| formula | symmetry | case | measured | functional | remark | specific surface energy [J m⁻²] |
|---|---|---|---|---|---|---|
| Al2CTe | R3m, rhombohedral | (11-20) facet, film thickness 7.3 Å | - | DFT-PBE | doubtful: it includes the strain energy of another functional's geometry | 0.42 |
| PdNiGe2 | Pmn21 | (100) surface, 5.2 Å film | - | PET-OMat-S (machine-learned potential) | - | 1.04 |
| zinc metagermanate ilmenite | - | (11-20) facet, film thickness 7.6 Å | - | PET-MAD-S 1.6 (machine-learned potential) | - | 1.32 |
| NaCl-type lutetium bismuthide | - | (001) facet, film thickness 18.4 Å | - | DFT (r2SCAN) | - | 0.54 |
| InAlN2 | I-42d | (110) surface, 6.6 Å film | - | rev-vdW-DF2 | doubtful: it includes the strain energy of another functional's geometry | 1.99 |
| ordered Sc0.25In0.25Al0.5N | Imma, orthorhombic | (110) facet, film thickness 4.3 Å | - | MACE-MPA-0 (machine-learned potential) | - | 0.81 |
| magnesium tantalate (MgTa2O6) | P42/mnm, tetragonal | (100) facet, film thickness 7.1 Å | - | PET-MAD-S 1.6 (machine-learned potential) | - | 1.32 |
| Zr3Ga2 | P4/mbm | (100) surface, 3.6 Å film | - | DFT-PBE | doubtful: it includes the strain energy of another functional's geometry | 2.08 |
| SrNiO2 | Cmcm | (001) surface, 3.7 Å film | - | DFT-PBEsol | - | 1.05 |
| B4 magnesium sulfide | - | (10-10) facet, film thickness 13.9 Å | - | DFT (r2SCAN) | - | 0.64 |
| hcp zinc | P63/mmc, hexagonal | (0001) facet, film thickness 21.6 Å | surface energy = 0.575 J/m² (hcp, single crystal, (0001) face, cleavage) | DFT (r2SCAN) | doubtful: it includes the strain energy of another functional's geometry | 0.43 |
| eta2-CuAl | C2/m, monoclinic | (100) facet, film thickness 15.9 Å | - | MACE-MPA-0 (machine-learned potential) | - | 1.42 |